Compound; Space group; Case; expt.; Functional; Result
LaNiO3; P21/m; -; -; r²SCAN; net magnetization 0.00 μB per atom
OsSbS; P21; -; OsSbS (P21/c): band gap = 1.2 eV (thermal gap, from data above 700 K, resistivity vs temperature); r2SCAN+rVV10; computed smallest valence-to-conduction band separation at the same k-point 1.32 eV
WCu₃AsSe₃; P2; spin polarisation off; -; r²SCAN; E_form -0.29 eV per atom
TiBa₂S₄; Pnma; -; -; r²SCAN; "modulus of elasticity in shear 11 GPa; elastic modulus 29 GPa"